Calculations on an O atom (neighbours Ga at 1.83 Å (which has 4 O), Zn at 2.02 Å (4 O), In at 2.11 Å (5 O); 2.98 Å from the defect) at interstitial H (charge -1; as H on metal; nearest metals Ga at 1.5 Å, Ga at 2.5 Å, Zn at 2.8 Å, Ga at 3.3 Å and Ga at 3.4 Å) in low-density non-crystalline InGaZnO4 (mass density 5.53 g/cm³) with HSE06 ΔSCF on r2SCAN geometries (remark: not checked against measurements; a learned potential made the glass; usually not the lowest form at this charge; includes a lasting rearrangement of the glass; without the cell's charged background, about 0.2 eV higher per unit of positive charge) yield an O 1s core-level binding energy shift relative to the O average in the defect-free film of -0.04 eV.
Calculations on an O atom (in a molecule with no bond to the surface; bonded to C and Si; accepting an H bond from O; one of 3 alike) of intact adsorbed SiPh(OMe)3 on (101) face of alpha-cristobalite SiO2 carrying 4.9 hydroxyls per square nanometre as single silanols (coverage 0.61 per nm²) with HSE06 ΔSCF on r2SCAN+rVV10 geometries (remark: not checked against measurements) yield a core-level O 1s binding-energy shift (relative to O bonded to C and Si in gaseous SiPh(OMe)3) of 0.76 eV.
With PBEsol ΔSCF on HSE06 geometries, we obtain for an O atom (bonded to 2 Si at 1.63 to 1.64 Å with an angle of 131°; 3.5 Å from the defect's centre; 1.7 Å into the Si from the interface) at a Si dangling bond (backed by three Si, a model of the Pb1 centre) (charge -1; 0.7 Å into the Si from the interface) in a stack of (001)Si/SiO2 structure (model no. 3) (remark: atoms' shifts narrowly missed their lab check; one small model of the interface; includes this model's interface dipole) an oxygen 1s binding energy minus its average over the interior of the amorphous SiO2 lacking the defect of -2.16 eV, an initial-state term of the O 1s XPS chemical shift, measured from the mean peak position within the amorphous SiO2 layer of the model without the defect of -0.72 eV and a final-state contribution to the O 1s core-level shift relative to the mean line inside defect-free amorphous SiO2 of -1.44 eV.
Calculations on an O atom (bonded to 2 Ge at 1.76 to 1.79 Å with an angle of 126°; 0.3 Å into the Ge from the interface) in a stack of nitrided GeO2 on (001) germanium with HSE06 ΔSCF (remark: atoms' shifts narrowly missed their lab check; one small model of the interface; includes this model's interface dipole) yield an O 1s binding energy shift relative to the average inside the amorphous GeO2 of -0.69 eV.